Ta4CuGa in P4/mcc | HISS | average DOS within approximately ±0.4 eV of the Fermi level: 0.525 states/eV per atom
Zr4P3S in R-3m | optPBE-vdW | average DOS within approximately ±0.4 eV of the Fermi level: 0.478 states/eV per atom
La8Ir3Te4Se in R-3m | GGA-PBEsol | average DOS within approximately ±0.4 eV of the Fermi level: 0.707 states/eV per atom
ScGe2 in P21/m | GGA-PBEsol | average DOS within approximately ±0.4 eV of the Fermi level: 0.413 states/eV per atom | Hill shear modulus: 65.97 GPa | Hill-averaged Young's modulus: 158.9 GPa | Hill-averaged Poisson ratio: 0.204 | longitudinal acoustic velocity (polycrystalline average): 5.477 km s⁻¹ | S-wave velocity of the polycrystalline material: 3.338 km s⁻¹
BaPdGeSi2 in I4mm, neutral palladium-on-silicon antisite, 45 atoms per supercell | GGA-PBEsol | average DOS within approximately ±0.4 eV of the Fermi level: 0.351 states/eV per atom
1T-vanadium(IV) sulfide | rVV10 | average DOS within approximately ±0.4 eV of the Fermi level: 0.629 states/eV per atom | spin polarization around the Fermi energy: 10.03 % | largest on-site spin moment: 0.565 μB
Ti3CrN4 in Pmmm, neutral titanium vacancy (site 2 of 2), 32 atoms per supercell | v2-sregTM | average DOS within approximately ±0.4 eV of the Fermi level: 0.370 states/eV per atom | spin polarization around the Fermi energy: -12.49 % | total spin moment m_s of the cell: 8.587 μB | largest on-site spin moment: 2.365 μB
Co2AlSi2 in P-3m1, germanium-for-aluminum substitution, on 1 of 9 sublattice sites | WC | average DOS within approximately ±0.4 eV of the Fermi level: 0.313 states/eV per atom
WMo2Ge3Si3 in Cm, neutral Ge vacancy (next to 3 Mo, 5 Si and 2 W), 27-atom cell | HSE12s | average DOS within approximately ±0.4 eV of the Fermi level: 0.331 states/eV per atom
Ca2YAu2AgIn3 in Cm | MS-B86bl | average DOS within approximately ±0.4 eV of the Fermi level: 0.487 states/eV per atom
CsUCuSe3 in Cmcm, neutral Se vacancy (4-fold site), 36-atom cell | DFT-LDA | average DOS within approximately ±0.4 eV of the Fermi level: 1.211 states/eV per atom | spin polarization around the Fermi energy: 94.76 % | total spin moment m_s of the cell: 13.99 μB | largest on-site spin moment: 2.194 μB
ZrCoGe in Pnma | SOGGA | average DOS within approximately ±0.4 eV of the Fermi level: 0.724 states/eV per atom
SnSi5CGe5 in Cm | GFN1-xTB (tight binding) | average DOS within approximately ±0.4 eV of the Fermi level: 0.140 states/eV per atom
A15 elemental chromium, substitutional lutetium (14-fold site), dopant: Lu, 3.12% | GGA-PBEsol | average DOS within approximately ±0.4 eV of the Fermi level: 0.860 states/eV per atom
MgNi2Pd2Ag4 in Immm | GGA-PBEsol | average DOS within approximately ±0.4 eV of the Fermi level: 0.916 states/eV per atom | ΔE_mix vs. I4/mmm MgPd4Ag4 and I4/mmm MgNi4Ag4: 13.88 meV/atom
V2MoSi in P42/mmc | GGA-PBEsol (remark: doubtful: the average over energy may be far from the value at the Fermi level itself, and can even change the other way) | average DOS within approximately ±0.4 eV of the Fermi level: 0.795 states/eV per atom